Computed values

harmonic transition-state theory on rev-vdW-DF2 run on Si3H8_ad → SiH3SiH2_ad + SiH3_ad on Cl-precovered NbSi2(10-12) (Si-term., 9.1 Cl_ad/nm²), supercell area of 1.53 nm² (remark: this method missed its lab check on clean surfaces' barriers; the layer has a lower arrangement that the search missed; the surface itself rearranges; the layer rearranges into a higher form than its reference, and a lower one may exist; the search may have missed a lower arrangement of the layer; may include a further rebuilding of the surface; getting through the layer probably has a higher barrier; only an estimate, as no saddle converged) finished: log10 of the reactive sticking coefficient at 300 °C, neglecting site blocking by the layer = -15.8
harmonic transition-state theory on RPBE//rev-vdW-DF2 run on SiH3OC(CH3)(CHC(CH3)(O))* → SiH3* + acac* on Ir(100), acac: acetylacetonate (remark: the path may rise further; it probably has a faster way to split; only an estimate, as no saddle converged; a reactant or product has no intact minimum; further bonds break past the saddle) finished: log10 of the reactive sticking probability at 300 °C = -8.9
harmonic transition-state theory on rev-vdW-DF2 run on the reaction Ru(PhEt)(chd)* → Ru(chd)* + PhEt* on Ru(10-15) precovered with 11.8 H per nm², 1.69 nm² cell, PhEt: ethylbenzene, chd: 1,3-cyclohexadiene (remark: this method missed its lab check on clean surfaces' barriers; the barrier may be too high, as the path starts above the reactants' lowest state; any barrier to entering the layer is left out; may be too fast, as any rise to the separated fragments isn't counted) finished: log10 of the reactive sticking coefficient at 300 °C, neglecting site blocking by the layer = 0.0
harmonic transition-state theory on rev-vdW-DF2 run on the reaction CH3CH2I* → CH2CH2I* + H* on Mo(110) precovered with 2.3 acac per nm², 1.75 nm² cell, acac: acetylacetonate (remark: this method missed its lab check on clean surfaces' barriers; the layer has a lower arrangement that the search missed; the path may rise further; any barrier to entering the layer is left out; only an estimate, as no saddle converged; may be too fast, as any rise to the separated fragments isn't counted; a reactant or product has no intact minimum; further bonds break past the saddle) finished: log10 of the reactive sticking coefficient at 300 °C, neglecting site blocking by the layer = 0.0
harmonic transition-state theory on optB88-vdW//rev-vdW-DF2 run on fragmentation of adsorbed Si2H6 into adsorbed SiH3SiH2 and one hydrogen adatom on the Si-terminated (111) face of C54 TiSi2 precovered with fluorine at an areal density of 15.4 atoms/nm², supercell area of 1.36 nm² (remark: the same calculation in rev-vdW-DF2 missed its lab check on clean surfaces' barriers; the layer has a lower arrangement that the search missed; the surface itself rearranges; counts from the reactant's rearranged layer; the top may be too high, as its layer is in a higher form than the reactant's; may include a further rebuilding of the surface) finished: log10 of the reactive sticking coefficient at 300 °C, neglecting site blocking by the layer = -14.4
harmonic transition-state theory on optB88-vdW//rev-vdW-DF2 run on loss of one H atom from adsorbed CH3CH2OH to the Rh(111) surface, leaving CH2CH2OH* and H*, at a CH2CHCH2 precoverage of 3.0 per nm², supercell area of 1.01 nm² (remark: the same calculation in rev-vdW-DF2 missed its lab check on clean surfaces' barriers; any barrier to entering the layer is left out) finished: log10 of the reactive sticking coefficient at 300 °C, neglecting site blocking by the layer = -6.2
harmonic transition-state theory on optB88-vdW//rev-vdW-DF2 run on the reaction SiH3N(CH3)2* → N(CH3)2* + SiH3* on Si-terminated tetragonal WSi2(112) precovered with 18.5 W per nm², 1.24 nm² cell (remark: the same calculation in rev-vdW-DF2 missed its lab check on clean surfaces' barriers; the barrier may be too high, as the path starts above the reactants' lowest state; the layer is metastable; may be too fast, as any rise to the separated fragments isn't counted; further bonds break past the saddle) finished: log10 of the reactive sticking probability at 300 °C = 0.0
harmonic transition-state theory on RPBE//rev-vdW-DF2 run on reaction AlH3(N(CH3)3)* → AlH3* + N(CH3)3* on Al-terminated θ-CuAl2(001) precovered with 6.2 I per nm², supercell area of 1.46 nm² (remark: the surface itself rearranges; any barrier to entering the layer is left out; no saddle, and the path may rise further; may be too fast, as any rise to the separated fragments isn't counted) finished: log10 of the reactive sticking coefficient at 300 °C, neglecting site blocking by the layer = -12.6